First-principles data

Crystal	System	Theory	Remark	Hill bulk modulus [GPa]	Hill shear modulus [GPa]
P42/nmc tetragonal ZrO2, Er on 6.25% of cation sites, compensating O vacancies on 1.56% of O sites	fully relaxed, single Zr30Er2O63 SQS	r2SCAN+rVV10	not checked against measurements	194	78
Pca2₁ Hf0.25Zr0.75O2 with 6.25% Ge on the cation sites	fully relaxed, single Zr23Hf7Ge2O64 SQS	HSE06	not checked against measurements	178	88
monoclinic (P21/c) HfO2 with Al on 12.5% and Ge on 6.25% of cation sites and compensating vacancies on 3.12% of O sites	fully relaxed, single Hf26Al4Ge2O62 SQS	r2SCAN+rVV10	not checked against measurements	200	87
Pca2₁ HfO2 with 25% Zr on the cation sites	fully relaxed, single Hf24Zr8O64 SQS	LDA	not checked against measurements	236	118
ZrO2 in its polar orthorhombic Pca2₁ form with Ce replacing 12.5% of the cations, the dopants placed on neighbouring sites	fully relaxed Zr28Ce4O64 supercell	HSE06	not checked against measurements	203	99
chromium-doped Hf0.5Zr0.5O2 in the polar Pca2_1 phase, Cr on 6.25% of cation sites with compensating V_O on 1.56% of O sites	fully relaxed, single Hf15Zr15Cr2O63 SQS	PBEsol	not checked against measurements	201	98
barium-doped Hf0.25Zr0.75O2 in the polar Pca2_1 phase, Ba on 6.25% of cation sites with compensating V_O on 3.12% of O sites	fully relaxed, single Zr23Hf7Ba2O62 SQS	r2SCAN+rVV10	not checked against measurements	182	95
scandium-doped Hf0.5Zr0.5O2 in the polar Pca2_1 phase, Sc on 18.8% of cation sites with compensating V_O on 4.69% of O sites	fully relaxed, single Hf13Zr13Sc6O61 SQS	PBEsol	not checked against measurements; the polar phase is strongly distorted; a more distorted form of the stress-free polar phase is lower; uncertain, as one strain is very soft	202	82
La,F-codoped monoclinic HfO2 (P21/c) with La on 6.25% of cation sites and F on 3.12% of anion sites	fully relaxed, single Hf30La2O62F2 SQS	r2SCAN+rVV10	not checked against measurements	170	89
tetragonal (P42/nmc) ZrO2 with Y on 6.25% of the cation sites, Ce on 3.12% of the cation sites and compensating vacancies on 1.56% of the O sites	stress-free, one quasi-random Zr29Y2CeO63 cell	r2SCAN+rVV10	not checked against measurements	194	65
polar orthorhombic (Pca21) HfO2 with Gd on 12.5% of the cation sites, Ti on 6.25% of the cation sites and compensating vacancies on 3.12% of the O sites	stress-free, one quasi-random Hf26Gd4Ti2O62 cell	HSE06	not checked against measurements; the polar phase is strongly distorted	208	95
erbium-doped ZrO2 in the polar Pca2_1 phase, Er on 12.5% of cation sites with compensating V_O on 3.12% of O sites	fully relaxed, single Zr28Er4O62 SQS	HSE06	not checked against measurements; a more distorted form of the stress-free polar phase is lower	202	92
polar orthorhombic (Pca21) HfO2 with Er on 6.25% of the cation sites and compensating vacancies on 1.56% of the O sites	stress-free, one quasi-random Hf30Er2O63 cell	r2SCAN+rVV10	not checked against measurements	221	111
lanthanum-doped HfO2 in the polar Pca2_1 phase, La on 18.8% of cation sites with compensating V_O on 4.69% of O sites	fully relaxed, single Hf26La6O61 SQS	r2SCAN+rVV10	not checked against measurements; the polar phase is strongly distorted	191	84
gallium-doped HfO2 in the polar Pca2_1 phase, Ga on 18.8% of cation sites with compensating V_O on 4.69% of O sites	fully relaxed, single Hf26Ga6O61 SQS	r2SCAN+rVV10	not checked against measurements	182	87
HfO2 with the monoclinic P21/c structure, Pr acceptors on 6.25% of the cation sublattice, O-site vacancies (1.56%) providing charge compensation	fully relaxed, single Hf30Pr2O63 SQS	r2SCAN+rVV10	not checked against measurements	169	96
Pca2₁ HfO2 with 3.12% Sn on the cation sites	fully relaxed, single Hf31SnO64 SQS	HSE06	not checked against measurements	209	116
polar orthorhombic (Pca21) ZrO2 with Sr on 6.25% of the cation sites and compensating vacancies on 3.12% of the O sites, with the dopants filling adjacent cation planes in turn, normal to the polar phase's b axis	fully relaxed Zr30Sr2O62 supercell	HSE06	not checked against measurements	179	89
polar orthorhombic (Pca21) Hf0.5Zr0.5O2 with Se on 3.12% of the anion sites	fully relaxed, single Hf16Zr16O62Se2 SQS	HSE06	not checked against measurements	199	94
Hf0.5Zr0.5O2:(Sc,Nb) in the polar Pca2₁ phase, on 12.5% and 12.5% of cation sites respectively	fully relaxed, single Hf12Zr12Sc4Nb4O64 SQS	r2SCAN	not checked against measurements	191	106
samarium-doped HfO2 in the polar Pca2_1 phase, Sm on 18.8% of cation sites with compensating V_O on 4.69% of O sites	fully relaxed, single Hf26Sm6O61 SQS	r2SCAN+rVV10	not checked against measurements; the polar phase is strongly distorted	208	91
Hf0.5Zr0.5O2 in the polar orthorhombic Pca2_1 structure with Gd replacing 3.12% and Sc replacing 3.12% of the cations, charge-balanced by vacancies on 1.56% of the O sites	fully relaxed, single Hf15Zr15GdScO63 SQS	PBEsol	not checked against measurements	209	100
barium-doped HfO2 in the polar Pca2_1 phase, Ba on 3.12% of cation sites with compensating V_O on 1.56% of O sites	fully relaxed, single Hf31BaO63 SQS	LDA	not checked against measurements	220	112
Hf0.5Zr0.5O2 in the polar orthorhombic Pca2_1 structure with Y replacing 3.12% and Gd replacing 3.12% of the cations, charge-balanced by vacancies on 1.56% of the O sites	fully relaxed, single Hf15Zr15YGdO63 SQS	HSE06	not checked against measurements	206	104